DFT results

Lu2In [P63/mmc], (10-10) surface plane | DFT-r2SCAN | γ_surf: 1.18 J m⁻²
TiNb7 [I4/mmm], (001) surface plane | DFT-r2SCAN | γ_surf: 2.23 J m⁻²
Pb2CdTeO6 [P21/c], (101) surface | r²SCAN+rVV10 | γ_surf: 0.87 J m⁻²
CuGa2Te4 [I-4], (100) surface plane | DFT-r2SCAN | γ_surf: 0.28 J m⁻²
NiV9O15 [P-1], (021) surface plane | DFT-r2SCAN | γ_surf: 1.36 J m⁻²
LaScCu2Si2 [P-3m1], (01-13) surface plane | DFT-r2SCAN | γ_surf: 1.44 J m⁻²
LiSc2GaO [P4/mmm], (100) surface plane | DFT-r2SCAN | γ_surf: 1.47 J m⁻²
BeZnSi2As4 [I-4], (102) surface | DFT-r2SCAN | γ_surf: 0.91 J m⁻²